When gaseous P(iPr)3 (name: triisopropylphosphine) is calculated with ωB97M-V//ωB97X-D3(BJ), the proportion of P 3p character in the vertically ionised molecular orbital is 67 %, the proportion of C 2p character in the vertically ionised molecular orbital is 14 %, the proportion of P 3s character in the vertically ionised molecular orbital is 11 %, the proportion of H 1s character in the vertically ionised molecular orbital is 5 % and the rms radius of the orbital vacated by ionization without geometry relaxation is 1.7 Å.